Calculated properties

Carbon in an interstitial position (C_i) in zinc-blende boron phosphide was studied in DFT-r2SCAN, where its shortest C–B separation, defect charge +1 equals 1.44 angstrom, its shortest C–B separation, defect charge 0 equals 1.44 angstrom and its shortest C–B separation, defect charge -1 equals 1.53 angstrom.